Simulation summary

When the reaction O-H* + O-Cu(hfac)* → (O)2Cu* + Hhfac (later ligand exchange; following O-H* + Cu(hfac)2 → O-Cu(hfac)* + Hhfac; the grafted Cu is bonded to one O and one OH of the surface) on amorphous SiO2 surface bearing 4.1 OH groups per nm² (lateral cell area of 1.45 nm²) is calculated with r2SCAN+rVV10 (remark: one patch of a glass that a learned potential made), the zero-point correction to the activation barrier is -0.03 eV.